Calculated properties

When the germanium–carbon complex (Ge_Zr–C_O) in monoclinic zirconium(IV) oxide (charge +1, spin 1/2, on the O site with 4 Zr at a mean 2.21 Å, about C1 symmetry, nucleus: Zr with 7 O at 2.01 to 2.43 Å, 3.39 Å from the atom with the most spin) is calculated with PBEsol on HSE06 geometries (remark: this charge is never the stable one; the isotropic part lacks core polarization), the b(⁹¹Zr) (axial hf coupling, A∥ = a + 2b) is -2.02 MHz.